With HSE06 hybrid DFT, we obtain for PdNi4 in I4/m a near-Fermi-level density of states (DOS, window half-width ≈ 0.2 eV) of 0.392 states/eV per atom, a spin polarization ratio near the Fermi energy of -43.16 % and a highest spin magnetic moment among all atomic sites of 0.953 μB. Calculations on Hg substituting for Zn in Nb3Zn in Pm-3n (1 in 8) with DFT (PBEsol) yield a near-Fermi-level density of states (DOS, window half-width ≈ 0.4 eV) of 1.217 states/eV per atom. Calculations on a (110)-oriented V3W surface in Fm-3m (8.5 Å film) with DFT (PBEsol) yield an electron work function of 4.84 eV. Calculations on Sn substituting for Bi in Bi2Pd in Pa-3 (1 in 16) with r2SCAN meta-GGA yield a ΔE_sub of -0.02 eV. With MS-PBEl, we obtain for a (101)-oriented LaIn6 surface in P4/nbm (7.8 Å film) (remark: doubtful: it includes the strain energy of another functional's geometry) a surface energy of 0.59 J m⁻². With DFT (PBEsol), we obtain for CrAg3Se4 in P-43m a ΔHf of -0.10 eV/atom. Calculations on the Co_Pt defect (next to 4 Pt and 8 Ti) in Ti5Pt3 in Cmmm (1 in 12) with DFT (PBEsol) yield a near-Fermi-level density of states (DOS, window half-width ≈ 0.4 eV) of 1.265 states/eV per atom. With r2SCAN+SOC, we obtain for Ca substituting for Nb in A15 Nb3Si in Pm-3n (1 in 24) a near-Fermi-level density of states (DOS, window half-width ≈ 0.4 eV) of 0.911 states/eV per atom.